First-principles data

S diffusion along the coincidence interface of Cu(111) with bcc Ta(110), CSL-type match of 14:10 surface cells, in-plane rotation 10.2°, Ta strain 3.1% and -2.7% by DFT-r2SCAN (remark: this method missed its lab check; an idealized interface) => migration barrier of the S_Cu–V_Cu complex in the [$\bar{1}$01] direction 1.69 eV, migration barrier of the S_Cu–V_Cu complex in the [1$\bar{2}$1] direction 1.69 eV, migration activation energy E$_m$ of interstitial(cy) S parallel to [$\bar{1}$01] 1.88 eV, migration activation energy E$_m$ of interstitial(cy) S parallel to [1$\bar{2}$1] 1.88 eV